Calculations on a single Rh adatom on bare InP(110) with transition-state theory on rev-vdW-DF2 with r²SCAN+rVV10's prefactor (remark: the same calculation in r2SCAN+rVV10 missed its lab check on barriers; it lies within the top layers, so is no ordinary adatom) yield a jump rate per path in the next-easiest direction after the easiest at 25 °C of 2.3e-13 s⁻¹, a jump rate per path in the next-easiest direction after the easiest at 100 °C of 2.4e-08 s⁻¹, a jump rate per path in the next-easiest direction after the easiest at 250 °C of 0.012 s⁻¹ and a jump rate per path in the next-easiest direction after the easiest at 400 °C of 18 s⁻¹.